First-principles data

At the r2SCAN+rVV10 level, polar orthorhombic (Pca21) ZrO2 with Al on 12.5% of the cation sites and compensating vacancies on 3.12% of the O sites (clamped to the polar phase's (001) plane at 0% biaxial strain, in its own lowest orientation, one quasi-random Zr28Al4O62 cell) (remark: not checked against measurements; the best-oriented polar phase is strongly distorted) shows a smallest pseudocubic lattice constant of 5.027 Å, a middle pseudocubic lattice parameter of 5.038 Å and a longest pseudocubic lattice parameter of 5.243 Å.
According to DFT (LDA), antipolar orthorhombic (Pbca) HfO₂ doped with 6.25 cat.% In, charge-compensated by oxygen vacancies on 1.56% of the O sites (coherent with the (001) plane of the polar phase at -2% biaxial strain, in its own most stable orientation, one SQS supercell (Hf₃₀In₂O₆₃)) (remark: not checked against measurements) has a smallest pseudocubic lattice constant of 4.888 Å, a middle pseudocubic lattice parameter of 5.080 Å and a longest pseudocubic lattice parameter of 5.191 Å.
At the r2SCAN+rVV10 level, antipolar orthorhombic (Pbca) Hf0.75Zr0.25O2 with Gd on 12.5% of the cation sites and compensating vacancies on 3.12% of the O sites (stress-free, one quasi-random Hf21Zr7Gd4O62 cell) (remark: not checked against measurements) shows a smallest pseudocubic lattice constant of 5.060 Å, a middle pseudocubic lattice parameter of 5.125 Å and a longest pseudocubic lattice parameter of 5.262 Å.
At the DFT (LDA) level, Hf₀.₅Zr₀.₅O₂ (Pbcn, SG 60) with tin at 6.25% of cation sites (coherent with the (001) plane of the polar phase at -2% biaxial strain, in its own most stable orientation, one SQS supercell (Hf₁₅Zr₁₅Sn₂O₆₄)) (remark: not checked against measurements) shows a smallest pseudocubic lattice constant of 4.896 Å, a middle pseudocubic lattice parameter of 5.097 Å and a longest pseudocubic lattice parameter of 5.625 Å.